Simulation summary

We ran r2SCAN shifted to the HSE06 gap on K2LiAlP2 (No. 72) and found that its E_onset (direct absorption, α = 1/μm) is 3.10 eV, its theoretical energy difference ΔE (absorption onset minus band gap) is 0.46 eV, its E_onset (direct absorption, α = 10/μm) is 3.35 eV, its direct optical absorption coefficient α at λ = 589 nm is 0.00 per μm and its photovoltaic efficiency limit of a 0.5 μm film from direct optical transitions is 2.9 %.
When C11H13NO3S (No. 2) is calculated with r2SCAN+rVV10 shifted to the HSE06 gap, the E_onset (direct absorption, α = 1/μm) is 4.81 eV, the theoretical energy difference ΔE (absorption onset minus band gap) is 0.22 eV, the E_onset (direct absorption, α = 10/μm) is 4.93 eV, the direct optical absorption coefficient α at λ = 589 nm is 0.00 per μm and the photovoltaic efficiency limit of a 0.5 μm film from direct optical transitions is 0.0 %.
We ran r2SCAN shifted to the HSE06 gap on Cs3Ca2PuO6 (C2/m) and found that its E_onset (direct absorption, α = 1/μm) is 3.82 eV, its theoretical energy difference ΔE (absorption onset minus band gap) is 1.00 eV, its E_onset (direct absorption, α = 10/μm) is 4.71 eV, its direct optical absorption coefficient α at λ = 589 nm is 0.00 per μm and its photovoltaic efficiency limit of a 0.5 μm film from direct optical transitions is 1.5 %.
When Ca5PoSe4 (No. 87) is calculated with r2SCAN+rVV10 shifted to the HSE06 gap, the E_onset (direct absorption, α = 1/μm) is 3.32 eV, the theoretical energy difference ΔE (absorption onset minus band gap) is 0.64 eV, the E_onset (direct absorption, α = 10/μm) is 3.84 eV, the direct optical absorption coefficient α at λ = 589 nm is 0.00 per μm and the photovoltaic efficiency limit of a 0.5 μm film from direct optical transitions is 2.0 %.